Crystal & Symmetry & Theory & Calculated bandgap [eV] \\
\hline
Sc2Ge2Te5 & P-3m1 & LDA & 0.61 \\